{"compound": "monoclinic HfO2", "space_group": "P2_1/c, no. 14", "system": "vacancy–N complex (VO–NO), O sites with 3 Hf ligands, mean bond length 2.08 Å, and 3 Hf ligands, mean bond length 2.08 Å, net spin moment 0 μB when the charge is +3 and 1 μB when it is +2, metastable geometry at charge +2", "method": "DD-r2SCAN", "remark": "one charge is never the lowest (negative U); the host also self-traps holes; such values missed their lab check", "full width at half maximum of the emission band at 0 K for hole capture at charge +2 [eV]": 0.52}
{"compound": "Si", "system": "vanadium interstitial next to substitutional Au, M_tot = 2 μ_B at q = 0, M_tot = 3 μ_B at q = -1", "method": "r2SCAN", "remark": "such values missed their lab check", "full width at half maximum of the emission band at 0 K for hole capture at charge -1 [eV]": 0.10}
{"compound": "beta-Ga2O3", "space_group": "C2/m, no. 12", "system": "vacancy–Be complex (VO–BeGa), CN(Ga site) = 6 O at 2.00 Å on average, CN(O site) = 3 Ga at 1.87 Å on average, total moment 1 μ_B in the 0 charge state and 0 μ_B in the -1 charge state, using the metastable structure of the 0 charge state", "method": "DD-r2SCAN", "remark": "one charge is never the lowest (negative U); the host also self-traps holes; such values missed their lab check", "full width at half maximum of the emission band at 0 K for hole capture at charge -1 [eV]": 0.54}
{"compound": "4H-SiC", "space_group": "P63mc", "system": "P on Si's site next to a vacancy of Si, on the hexagonal site of Si and the quasi-cubic site of Si, net spin 1 μB at charge -2 and 0 μB at charge -3", "method": "DD-r2SCAN", "remark": "such values missed their lab check", "full width at half maximum of the emission band at 0 K for hole capture at charge -3 [eV]": 0.40}
{"compound": "α-Al2O3", "space_group": "R-3c, no. 167", "system": "Sn on the Al site (SnAl), M_tot = 0 μ_B at q = +1, M_tot = 1 μ_B at q = 0", "method": "HISS", "remark": "one charge is never the lowest (negative U); such values missed their lab check", "full width at half maximum of the emission band at 0 K for hole capture at charge 0 [eV]": 0.77}
{"compound": "m-ZrO2", "system": "Bi on the Zr site (BiZr), M_tot = 0 μ_B at q = +1, M_tot = 1 μ_B at q = 0", "method": "HISS", "remark": "one charge is never the lowest (negative U); the host also self-traps holes; such values missed their lab check", "full width at half maximum of the emission band at 0 K for hole capture at charge 0 [eV]": 0.61}